Calculated properties

Q: What does PET-OMAD-S (machine-learned potential) give for Mg2GeSiN4 (Pc) (-2% uniaxial strain along [100])?
A: The strain energy is 3.349 meV atom⁻¹ and the longitudinal stress in uniaxial tension (+) or compression (−) is -4.689 GPa.